tetragonal ZrS in P4/nmm, W$_{Zr}$, doped with 12.5% tungsten | HSE06 (remark: doubtful: the average over energy may be far from the value at the Fermi level itself, and can even change the other way) | near-Fermi-level density of states (DOS, window half-width ≈ 0.4 eV) 0.300 states/eV per atom
AgAuMg$_2$, thin film exposing the (110) face, approx. thickness 9 Å, Pd instead of the outermost Ag | r²SCAN (remark: doubtful: the k-mesh, or the interpolation on it, may be too coarse) | work function 4.05 eV
monoclinic Zr$_8$N$_2$O$_3$ in C2/m, (110) facet, film 11.0 angstroms in thickness | HSE03 | calculated energy gap 0.00 eV
trigonal Mo$_2$Ag$_6$O$_7$F$_3$Cl in P3m1 | GW (G₀W₀@r²SCAN) | calculated width of the largest electronic gap close to E$_F$ 2.891 eV | calculated occupied-unoccupied gap 2.891 eV
tetragonal Au$_2$Ca$_2$Ba in I4/mmm, (100) facet, film 9.6 angstroms in thickness | MS-PBEl (remark: doubtful) | near-Fermi-level density of states (DOS, window half-width ≈ 0.2 eV) 0.680 states/eV per atom
orthorhombic HgSe in Pnma | rev-vdW-DF2 | bulk elastic modulus 20 GPa [expt.: HgSe (zincblende, F-43m): bulk modulus = 51.7 GPa]
TaFeGe in P63mc, (11-20) surface, 6.1 Å film | PBEsol (remark: doubtful) | work function 4.67 eV
hexagonal InAg in P6/mmm, (10$\bar{1}$0) facet, film 18.1 angstroms in thickness | OFR2 | near-Fermi-level density of states (DOS, window half-width ≈ 0.2 eV) 0.406 states/eV per atom
orthorhombic SnCuBaSb in Cmcm, (001) facet, film 12.0 angstroms in thickness | HISS | work function 3.59 eV
orthorhombic Co$_6$TaTi$_5$ in Cmmm | r²SCAN | near-Fermi-level density of states (DOS, window half-width ≈ 0.4 eV) 0.675 states/eV per atom | near-E$_F$ spin polarization 68.92 % | maximum local spin moment 1.433 μB
rhombohedral Ga$_6$InP$_7$ in R3m, In$_{P}^{×}$ (site 4 of 7), 42 atoms per supercell | PBEsol (remark: doubtful: the moment doesn't fit the electron count, so bands are partly filled on this k-mesh) | calculated width of the largest electronic gap close to E$_F$ 0.249 eV | calculated occupied-unoccupied gap 0.000 eV
BeAgVO4 in I-4, neutral Be interstitial, 35-atom cell, from the pure elements | PBEsol | defect formation energy -0.10 eV
monoclinic MnAgO$_2$ in C2/m, V$_{O}^{×}$, 36-atom supercell, referenced to the pure elements | r²SCAN+rVV10 (remark: not the ground state) | defect formation energy 3.70 eV
monoclinic Ti$_2$Zr$_3$Hf$_3$N$_8$ in Cm, N$_{i}^{×}$, 48 atoms per supercell | PBEsol | near-Fermi-level density of states (DOS, window half-width ≈ 0.4 eV) 0.330 states/eV per atom
trigonal NiPt$_3$Co$_2$ in P$\bar{3}$m1, (0001) facet, film 12.9 angstroms in thickness | PBEsol+DMFT | calculated energy gap 0.00 eV
orthorhombic Sb$_2$OS$_2$ in Cmc2$_1$, (110) facet, film 7.4 angstroms in thickness | r²SCAN | electron affinity 3.62 eV